[r2SCAN meta-GGA] Fe5PdRh4 (space group P4/mmm): total magnetic moment per atom = 2.1 Bohr magnetons per atom
[r2SCAN meta-GGA] ScTiAg (space group P4/nmm): total magnetic moment per atom = 0.0 Bohr magnetons per atom
[r2SCAN meta-GGA] Ra2YOsO6 (space group Fm-3m): total magnetic moment per atom = 0.0 Bohr magnetons per atom
[r²SCAN+rVV10] MnN3Ra3 (space group P6_3/m): total magnetic moment per atom = 0.0 Bohr magnetons per atom
[r²SCAN+U+rVV10] F2I2Ni (space group Cmmm): total magnetic moment per atom = 0.2 Bohr magnetons per atom
[r²SCAN+U] CeK2Nb5O15 (space group P4/mbm): total magnetic moment per atom = 0.0 Bohr magnetons per atom
[r2SCAN meta-GGA] YMg (space group Cmmm): total magnetic moment per atom = 0.0 Bohr magnetons per atom
[r2SCAN meta-GGA] Cr5NiS8 (space group P2/m): total magnetic moment per atom = 1.0 Bohr magnetons per atom
[r²SCAN+U] CoMg6O8Zn (space group P4/mmm): total magnetic moment per atom = 0.0 Bohr magnetons per atom
[r2SCAN meta-GGA] F6LiTcTl (space group P-31c): total magnetic moment per atom = 0.0 Bohr magnetons per atom
[r2SCAN meta-GGA] FeGa6Rh5 (space group Immm): total magnetic moment per atom = 0.0 Bohr magnetons per atom
[r²SCAN+U] Ba2NiTeO6 (space group R-3m): total magnetic moment per atom = 0.0 Bohr magnetons per atom
[r²SCAN+U] Mg14CrVO16 (space group Pmmm): total magnetic moment per atom = 0.0 Bohr magnetons per atom
[r²SCAN+U] CrLaO4Sr (space group I4mm): total magnetic moment per atom = 0.0 Bohr magnetons per atom
[r²SCAN+rVV10] EuLiSb (space group Pnma): total magnetic moment per atom = 2.3 Bohr magnetons per atom
[r²SCAN+U] Ba3IrNiO9Ru (space group P-3m1): total magnetic moment per atom = 0.1 Bohr magnetons per atom
[r2SCAN meta-GGA] AlMn5 (space group Cmmm): total magnetic moment per atom = 0.0 Bohr magnetons per atom
[r2SCAN meta-GGA] BaPtPuS3 (space group Cmcm): total magnetic moment per atom = 0.0 Bohr magnetons per atom
[r²SCAN+U+rVV10] TlMnSbCl6 (space group P312): total magnetic moment per atom = 0.0 Bohr magnetons per atom
[r²SCAN+rVV10] Tl2PuS3 (space group P21/m): total magnetic moment per atom = 0.0 Bohr magnetons per atom
[r2SCAN meta-GGA] BaCsO3Rh (space group C2/m): total magnetic moment per atom = 0.0 Bohr magnetons per atom
[r2SCAN meta-GGA] BiHf2Ti3 (space group Fmmm): total magnetic moment per atom = 0.0 Bohr magnetons per atom
[r2SCAN meta-GGA] Ir4MnRu (space group Pmmm): total magnetic moment per atom = 0.0 Bohr magnetons per atom
[r2SCAN meta-GGA] ScCo8 (space group I4/mmm): total magnetic moment per atom = 1.5 Bohr magnetons per atom